First-principles data

| crystal | case | theory | remark | ε(+2/+1) above EV of bixbyite In2O3 [eV] | ε(+1/0) above EV of bixbyite In2O3 [eV] |
|---|---|---|---|---|---|
| an O vacancy with added N near the interface of amorphous Al2O3 on bixbyite In2O3(001) | 7.3 Å into the bixbyite In2O3 from interface 1 | HSE06 | one site in one model; a metastable level; this method missed its lab check | 1.72 | 1.45 |